With HSE06 on r²SCAN geometries, we obtain for an O atom (bonded to 1 In, 1 Ga and 1 Zn; 3.79 Å from the defect) at an O vacancy holding one H (charge +1; as H on metal; the missing O was bonded to 1 In, 1 Ga and 1 Zn; nearest metals Zn at 1.9 Å, In at 2.1 Å, Ga at 2.7 Å, Zn at 3.4 Å and Zn at 3.4 Å) in amorphous InGaZnO4 of low density (5.53 g/cm³) (remark: such values missed their lab check; a learned potential made the glass; includes a lasting rearrangement of the glass; the sign means little, as η is near 1) a ¹⁷O NMR quadrupolar coupling parameter C_Q of -4.64 MHz.